Q: What does r2SCAN+D3(BJ) give for CSe₂ in Cmce?
A: The total energy with respect to the P42/mnm structure is -20.40 meV atom⁻¹.

Task: estimate the MACE-MPA-0 (machine-learned potential) result for TaS₂ in Pa3̄ (remark: doubtful: it includes the strain energy of another functional's geometry).
Answer: total energy with respect to the P42/mnm structure 291.6 meV atom⁻¹

Q: What does RPA@r2SCAN give for CO₂ in P4₂/mnm (starting from the P41212 structure)?
A: The total energy with respect to the P42/mnm structure is 0.88 meV atom⁻¹.

Task: estimate the optB88-vdW result for α-KrF2 in I4/mmm (remark: doubtful: it includes the strain energy of another functional's geometry).
Answer: total energy with respect to the P42/mnm structure -9.13 meV atom⁻¹

Task: estimate the DFT (PBEsol) result for wurtzite BeO in P63mc.
Answer: total energy with respect to the P42/mnm structure -19.12 meV atom⁻¹

Task: estimate the DFT (LDA) result for wurtzite HgTe.
Answer: total energy with respect to the P42/mnm structure -45.47 meV atom⁻¹